Calculated properties

crystal	functional	signed vertical distance of Ni above the clean slab's top atoms [Å]	off-site displacement of Ni [Å]	shortest d(Ni–Mo) [Å]	Ni Bader charge [e]	largest atomic displacement in the host lattice [Å]
one Ni atom in Mo(100) (substitutional site, top surface layer)	rev-vdW-DF2	-0.21	0.30	2.56	-0.46	0.27